DFT results

Task: estimate the PBEsol+D3(BJ) result for BaSrSbI (space group R3m, #160).
Answer: E$_{f}$ -1.54 eV per atom

Task: estimate the hybrid DFT (HSE06) result for Ca$_{2}$SnN$_{2}$ (calcium tin nitride) (space group C2/m, #12).
Answer: E$_{f}$ -0.47 eV per atom

Task: estimate the SCAN+rVV10 result for Cu$_{2}$Sn$_{3}$Pb intermetallic (space group Pn$\bar{3}$m, #224) (remark: doubtful: it includes the strain energy of another functional's geometry).
Answer: E$_{f}$ 0.09 eV per atom

Q: What does PET-OMat-S (machine-learned potential) give for NbMoSi$_{2}$C$_{4}$ (space group P3m1, #156) (20% unlike-species pairs, P3m1 ordering)?
A: The E$_{f}$ is 0.13 eV per atom.

Task: estimate the OFR2 result for Ta$_{5}$Nb$_{5}$Mn$_{2}$ intermetallic (space group Pmm2, #25) (34% unlike-species pairs, Pmm2 ordering) (remark: doubtful: it includes the strain energy of another functional's geometry).
Answer: E$_{f}$ -0.01 eV per atom

Q: What does DFT (r2SCAN) give for CoRu2Ni2 (space group I4mm) (remark: doubtful: it includes the strain energy of another functional's geometry)?
A: The E$_{f}$ is 0.19 eV per atom.

Task: estimate the DFT-PBEsol result for HfVW2O10 (space group Cm).
Answer: E$_{f}$ -2.49 eV per atom

Task: estimate the r2SCAN+SOC result for Sn$_{2}$ZnBi$_{2}$ intermetallic (space group I4/mmm, #139) (remark: doubtful: it includes the strain energy of another functional's geometry).
Answer: E$_{f}$ 0.33 eV per atom

Q: What does DFT (r2SCAN) give for InGaV$_{2}$O$_{8}$ (indium gallium vanadium oxide) (space group P$\bar{1}$, #2)?
A: The E$_{f}$ is -2.29 eV per atom.

Task: estimate the DFT-PBEsol result for Cd5SnS5Se (space group P3m1).
Answer: E$_{f}$ -0.51 eV per atom

Task: estimate the DFT-PBEsol result for Rb$_{2}$AgHoF$_{6}$ (rubidium silver holmium fluoride) (space group P4/mcc, #124).
Answer: E$_{f}$ -2.86 eV per atom

Q: What does revTPSS give for CaCu$_{6}$As$_{2}$ (calcium copper arsenide) (space group P4/mmm, #123) (remark: doubtful: it includes the strain energy of another functional's geometry)?
A: The E$_{f}$ is -0.24 eV per atom.